Simulation summary

We ran BEEF-vdW on rescaled rev-vdW-DF2 geometries on atomic fluorine incorporated interstitially in tetragonal WSi2 just below its Si-terminated (112) facet (most favorable subsurface site in the top 2.15 Å for the most weakly adsorbed atom at a coverage of 9.7 F atoms per nm² (8 per supercell), the rest left on the surface) (remark: the same calculation in rev-vdW-DF2 missed its lab check on pure metals; a host atom moved far off its site; metastable, as a structure with a displaced host atom lies lower; reference state: metastable, as a structure with another adatom moved lies lower) and found that its energy relative to F on the surface is 3.05 eV.

When an interstitial fluorine impurity just beneath the (110) face of molybdenum (10.7 F/nm² adlayer (6 per cell), weakest-bound atom placed in its most stable position 2.15 to 4.3 Å beneath the surface, all others adsorbed) is calculated with rev-vdW-DF2 (remark: this method missed its lab check on pure metals), the energy relative to F on the surface is 4.63 eV.